{"formula": "ZrNiSi", "sg": "I4/mmm", "xc": "GGA-PBEsol", "V/N [Å³/atom]": 15}
{"formula": "Mg2AgInSe4", "sg": "No. 121", "case": "-0.75% biaxial strain in the (100) plane", "xc": "r²SCAN", "V/N [Å³/atom]": 27}
{"formula": "LiZnSb", "sg": "F-43m", "xc": "AM05", "V/N [Å³/atom]": 21}
{"formula": "C14 zirconium dialuminide", "xc": "HSE", "V/N [Å³/atom]": 18}